Calculated properties

Formula	Space group	Case	Method	Magnetic moment [μ_B/atom]
orthorhombic PtAgCuNi	Pmmm	in the unit cell of PtAgCuAl	PBEsol	0.0
trigonal chromium diselenide (CrSe₂)	P3̄m1	ε_biax = -1.5% in the (0001) plane	LDA	0.7
Ba3MgMnO6	R-3c	-	r²SCAN	0.0
rhombohedral MnSnTe₃	R3	-	HSE06	0.7
tetragonal TiNiCoAl	P4mm	in the unit cell of TiRhCoAl	rSCAN	0.3
orthorhombic Lu₆Co₂Sn	Immm	-	PBE	0.0
tetragonal CoCu₂Al	P4/mmm	-	LDA	0.3
VNbO4	P21	+3% uniaxial strain along [100]	PBEsol	0.3